compound	space group	method	result
tetragonal CoCu₂Al₇	P4/mnc, #128	DFT-r2SCAN	Co 3d contribution to N(E_F) in states per eV per Co atom 0.38; Cu 3d contribution to N(E_F) in states per eV per Cu atom 0.071; Al 3p contribution to N(E_F) in states per eV per Al atom 0.20
hexagonal Sc₃CuIn₃Si₂	P6̄2m, #189	DFT-r2SCAN	Sc 3d contribution to N(E_F) in states per eV per Sc atom 0.85; Cu 3d contribution to N(E_F) in states per eV per Cu atom 0.14; In 5s contribution to N(E_F) in states per eV per In atom 0.062; In 5p contribution to N(E_F) in states per eV per In atom 0.21; Si 3p contribution to N(E_F) in states per eV per Si atom 0.23
orthorhombic TiRhGa₂	Cmcm, #63	DFT-r2SCAN	Ti 3d contribution to N(E_F) in states per eV per Ti atom 1.11; Rh 4d contribution to N(E_F) in states per eV per Rh atom 0.39; Ga 4s contribution to N(E_F) in states per eV per Ga atom 0.015; Ga 4p contribution to N(E_F) in states per eV per Ga atom 0.17
MoRhPt2	Pmm2	DFT-r2SCAN	Mo 4d contribution to N(E_F) in states per eV per Mo atom 0.99; Rh 4d contribution to N(E_F) in states per eV per Rh atom 0.61; Pt 5d contribution to N(E_F) in states per eV per Pt atom 0.47
tetragonal Ca₂MnPd₄As₃	P4̄m2, #115	DFT-r2SCAN	Ca 3d contribution to N(E_F) in states per eV per Ca atom 0.32; Mn 3d contribution to N(E_F) in states per eV per Mn atom 0.24; Pd 4d contribution to N(E_F) in states per eV per Pd atom 0.40; As 4s contribution to N(E_F) in states per eV per As atom 0.040; As 4p contribution to N(E_F) in states per eV per As atom 0.57
orthorhombic Rb₂SrInSb₂	Ibam, #72	r²SCAN+rVV10	Sr 4d contribution to N(E_F) in states per eV per Sr atom 0.18; In 5s contribution to N(E_F) in states per eV per In atom 0.44; In 5p contribution to N(E_F) in states per eV per In atom 0.068; Sb 5s contribution to N(E_F) in states per eV per Sb atom 0.023; Sb 5p contribution to N(E_F) in states per eV per Sb atom 0.32
tetragonal BaPa₂Se₅	I4/mcm, #140	r²SCAN+rVV10	Ba 5d contribution to N(E_F) in states per eV per Ba atom 0.048; Pa 6d contribution to N(E_F) in states per eV per Pa atom 0.15; Pa 5f contribution to N(E_F) in states per eV per Pa atom 1.37; Se 4p contribution to N(E_F) in states per eV per Se atom 0.033
orthorhombic Ba₂Pd₃As₃	Immm, #71	DFT-r2SCAN	Ba 5d contribution to N(E_F) in states per eV per Ba atom 0.20; Pd 4d contribution to N(E_F) in states per eV per Pd atom 0.27; As 4s contribution to N(E_F) in states per eV per As atom 0.026; As 4p contribution to N(E_F) in states per eV per As atom 0.38
PtGa2Al6	Immm	DFT-r2SCAN	Pt 5d contribution to N(E_F) in states per eV per Pt atom 0.12; Ga 4s contribution to N(E_F) in states per eV per Ga atom 0.021; Ga 4p contribution to N(E_F) in states per eV per Ga atom 0.18; Al 3p contribution to N(E_F) in states per eV per Al atom 0.14
orthorhombic Mg₆Rh₅Ir	Immm, #71	DFT-r2SCAN	Rh 4d contribution to N(E_F) in states per eV per Rh atom 0.63; Ir 5d contribution to N(E_F) in states per eV per Ir atom 0.71
orthorhombic MoCoP	Pnma, #62	DFT-r2SCAN	Mo 4d contribution to N(E_F) in states per eV per Mo atom 0.58; Co 3d contribution to N(E_F) in states per eV per Co atom 0.38; P 3p contribution to N(E_F) in states per eV per P atom 0.049
tetragonal Ba₂Cr₃As₂O₂	I4/mmm, #139	DFT-r2SCAN	Ba 5d contribution to N(E_F) in states per eV per Ba atom 0.096; Cr 3d contribution to N(E_F) in states per eV per Cr atom 0.74; As 4s contribution to N(E_F) in states per eV per As atom 0.020; As 4p contribution to N(E_F) in states per eV per As atom 0.47; O 2p contribution to N(E_F) in states per eV per O atom 0.017
hexagonal YScZn	P6₃/mmc, #194	DFT-r2SCAN	Y 4d contribution to N(E_F) in states per eV per Y atom 0.26; Sc 3d contribution to N(E_F) in states per eV per Sc atom 0.28; Zn 3d contribution to N(E_F) in states per eV per Zn atom 0.006
orthorhombic Ni₅CuGa₂	Pbam, #55	DFT-r2SCAN	Ni 3d contribution to N(E_F) in states per eV per Ni atom 0.83; Cu 3d contribution to N(E_F) in states per eV per Cu atom 0.18; Ga 4s contribution to N(E_F) in states per eV per Ga atom 0.12; Ga 4p contribution to N(E_F) in states per eV per Ga atom 0.14
orthorhombic NbPdZn	Cmcm, #63	DFT-r2SCAN	Nb 4d contribution to N(E_F) in states per eV per Nb atom 0.72; Pd 4d contribution to N(E_F) in states per eV per Pd atom 0.20; Zn 3d contribution to N(E_F) in states per eV per Zn atom 0.010
tetragonal Zr₅Mn₄Pd	P4/mmm, #123	DFT-r2SCAN	Zr 4d contribution to N(E_F) in states per eV per Zr atom 0.78; Mn 3d contribution to N(E_F) in states per eV per Mn atom 0.41; Pd 4d contribution to N(E_F) in states per eV per Pd atom 0.16